non-crystalline In-Ga oxide of metal composition In:Ga = 1:1, O atom (of those within 4 Å) whose 1s level changes most at an O vacancy (charge +2) | LAK with a full core hole on r2SCAN geometries (remark: such values missed their lab check; a learned potential made the glass; some sites aren't minima in HSE06; some sites include a lasting rearrangement of the glass) | site-averaged O K-edge XANES centroid for O coordinated by 4 In (3 sites, range 528–548 eV, broadening 1 eV, aligned to the experimental ZnO peak): 538.19 eV | O K-edge XAS centroid (528–548 eV, 1 eV broadening, calibrated to the measured ZnO peak), averaged over the 9 sites bonded to 1 In and 2 Ga: 538.77 eV | O K-edge XANES onset energy shift with respect to the same atom in the defect-free host, 38-site average: -0.05 eV | lowest value over 38 sites of the oxygen K-edge X-ray absorption onset shift, referenced to the same atom without the defect: -1.22 eV | O K-edge absorption onset shift relative to the same atom without the defect, maximum over 38 sites: 0.66 eV | 1σ width of the distribution of O K-edge absorption onset shifts over 38 sites: 0.47 eV
a-InGaZnO (In:Ga:Zn = 10:1:1), O atom (of those within 4 Å) whose 1s level changes most at an O vacancy (charge 0) | r2SCAN with a full core hole (remark: such values missed their lab check; a learned potential made the glass; some sites may ionize in a larger cell; some sites aren't minima in HSE06; some sites include a lasting rearrangement of the glass) | site-averaged O K-edge XANES centroid for O coordinated by 3 In (6 sites, range 528–548 eV, broadening 1 eV, aligned to the experimental ZnO peak): 538.12 eV | site-averaged O K-edge XANES centroid for O coordinated by 4 In (8 sites, range 528–548 eV, broadening 1 eV, aligned to the experimental ZnO peak): 538.11 eV | O K-edge XANES onset energy shift with respect to the same atom in the defect-free host, 26-site average: -0.40 eV | lowest value over 26 sites of the oxygen K-edge X-ray absorption onset shift, referenced to the same atom without the defect: -0.84 eV | O K-edge absorption onset shift relative to the same atom without the defect, maximum over 26 sites: 0.23 eV | 1σ width of the distribution of O K-edge absorption onset shifts over 26 sites: 0.24 eV
a-InGaZnO (In:Ga:Zn = 3:1:2), O atom (of those within 4 Å) whose 1s level changes most at an O vacancy (charge 0) | r2SCAN with half a core hole (remark: such values missed their lab check; a learned potential made the glass; some sites may ionize in a larger cell; some sites include a lasting rearrangement of the glass) | O K-edge XAS centroid (528–548 eV, 1 eV broadening, calibrated to the measured ZnO peak, averaged over 24 sites): 538.60 eV | center of gravity of the O K-edge absorption spectrum between 528 and 548 eV (broadened by 1 eV, calibrated against the measured peak of ZnO, lowest of 24 sites): 538.14 eV | center of gravity of the O K-edge absorption spectrum between 528 and 548 eV (broadened by 1 eV, calibrated against the measured peak of ZnO, highest of 24 sites): 539.25 eV | 1σ width of the distribution of O K-edge spectral centroids over 24 absorbing sites: 0.27 eV | O K-edge XAS centroid (528–548 eV, 1 eV broadening, calibrated to the measured ZnO peak), averaged over the 5 sites bonded to 3 In and 1 Zn: 538.49 eV | E_centroid (O K-edge XAS, 528–548 eV, 1 eV broadening, calibrated to expt. ZnO peak, avg. of the 5 sites bonded to 1 In + 1 Ga + 2 Zn): 538.70 eV
non-crystalline In-Ga oxide of metal composition In:Ga = 1:5, O atom (of those within 4 Å) whose 1s level changes most at an O vacancy (charge +2) | LAK with a full core hole on r2SCAN geometries (remark: such values missed their lab check; a learned potential made the glass; some sites aren't minima in HSE06; most sites include a lasting rearrangement of the glass) | site-averaged O K-edge XANES centroid for O coordinated by 2 Ga (4 sites, range 528–548 eV, broadening 1 eV, aligned to the experimental ZnO peak): 538.39 eV | site-averaged O K-edge XANES centroid for O coordinated by 3 Ga (20 sites, range 528–548 eV, broadening 1 eV, aligned to the experimental ZnO peak): 538.63 eV | O K-edge XAS centroid (528–548 eV, 1 eV broadening, calibrated to the measured ZnO peak), averaged over the 4 sites bonded to 2 In and 2 Ga: 538.45 eV | O K-edge XAS centroid (528–548 eV, 1 eV broadening, calibrated to the measured ZnO peak), averaged over the 6 sites bonded to 1 In and 2 Ga: 538.61 eV | O K-edge XANES onset energy shift with respect to the same atom in the defect-free host, 38-site average: -0.11 eV | lowest value over 38 sites of the oxygen K-edge X-ray absorption onset shift, referenced to the same atom without the defect: -2.09 eV
amorphous In-Ga-Zn oxide (In:Ga:Zn = 1:1:4), O atom (of those within 4 Å) whose 1s level changes most at an O vacancy (charge 0) | LAK with a full core hole on r2SCAN geometries (remark: such values missed their lab check; a learned potential made the glass; some sites may ionize in a larger cell; some sites include a lasting rearrangement of the glass) | O K-edge XAS centroid (528–548 eV, 1 eV broadening, calibrated to the measured ZnO peak), averaged over the 5 sites bonded to 1 Ga and 3 Zn: 538.52 eV | O K-edge XAS centroid (528–548 eV, 1 eV broadening, calibrated to the measured ZnO peak), averaged over the 3 sites bonded to 2 In and 2 Zn: 538.46 eV | E_centroid (O K-edge XAS, 528–548 eV, 1 eV broadening, calibrated to expt. ZnO peak, avg. of the 3 sites bonded to 1 In + 1 Ga + 2 Zn): 538.67 eV | site-averaged O K-edge XANES centroid for O coordinated by 4 Zn (5 sites, range 528–548 eV, broadening 1 eV, aligned to the experimental ZnO peak): 538.42 eV | O K-edge XANES onset energy shift with respect to the same atom in the defect-free host, 25-site average: -0.23 eV | lowest value over 25 sites of the oxygen K-edge X-ray absorption onset shift, referenced to the same atom without the defect: -0.71 eV
a-InGaZnO (In:Ga:Zn = 1:4:1), random O atom, undefected | r2SCAN with a full core hole (remark: such values missed their lab check; a learned potential made the glass) | E_centroid (O K-edge XAS, 528–548 eV, 1 eV broadening, calibrated to expt. ZnO peak, avg. of the 3 sites bonded to 1 In + 2 Ga + 1 Zn): 538.59 eV | E_centroid (O K-edge XAS, 528–548 eV, 1 eV broadening, calibrated to expt. ZnO peak, avg. of the 4 sites bonded to 1 In + 1 Ga + 1 Zn): 538.63 eV
In2O3 in the amorphous state, hydroxyl's O at interstitial H (charge +1) | r2SCAN with a full core hole (remark: such values missed their lab check; a learned potential made the glass; some sites aren't minima in HSE06; some sites include a lasting rearrangement of the glass) | O K-edge XAS centroid (528–548 eV, 1 eV broadening, calibrated to the measured ZnO peak, averaged over 29 sites): 539.17 eV | center of gravity of the O K-edge absorption spectrum between 528 and 548 eV (broadened by 1 eV, calibrated against the measured peak of ZnO, lowest of 29 sites): 538.42 eV | center of gravity of the O K-edge absorption spectrum between 528 and 548 eV (broadened by 1 eV, calibrated against the measured peak of ZnO, highest of 29 sites): 539.83 eV | 1σ width of the distribution of O K-edge spectral centroids over 29 absorbing sites: 0.27 eV | site-averaged O K-edge XANES centroid for O coordinated by 2 In (6 sites, range 528–548 eV, broadening 1 eV, aligned to the experimental ZnO peak): 539.10 eV | site-averaged O K-edge XANES centroid for O coordinated by 3 In (22 sites, range 528–548 eV, broadening 1 eV, aligned to the experimental ZnO peak): 539.19 eV